Calculated properties

Crystal, Symmetry, Case, Functional, Result
Ga4PdCo2Ir, C2, -, r2SCAN meta-GGA, density of states within about 0.4 eV of the Fermi level 0.337 states/eV per atom; spin polarisation near the Fermi level 8.57 %; largest spin moment on one atom 1.291 μB; energy relative to the R-3m order 3.422 meV/atom
Nb2Sn2PtS10, P-3m1, at 2 GPa, r2SCAN+rVV10, density of states within about 0.4 eV of the Fermi level 0.251 states/eV per atom